| Formula | System | Theory | Result |
|---|---|---|---|
| antimony-doped o-Hf0.5Zr0.5O2 (Pbcn), dopant content 6.25% of cation sites, compensating oxygen-vacancy content 1.56% of oxygen sites | stress-free, Hf15Zr15Sb2O63 SQS supercell, one configuration | r2SCAN+rVV10 | mean Bader charge of Sb 2.05 e; mean Bader charge of Hf 2.73 e; mean Bader charge of Zr 2.69 e; mean Bader charge of O -1.36 e |
| polar orthorhombic (Pca21) ZrO2 with Sb on 6.25% of the cation sites and compensating vacancies on 1.56% of the O sites | stress-free, one quasi-random Zr30Sb2O63 cell | r2SCAN+rVV10 | mean Bader charge of Sb 2.02 e; mean Bader charge of Zr 2.69 e; mean Bader charge of O -1.34 e |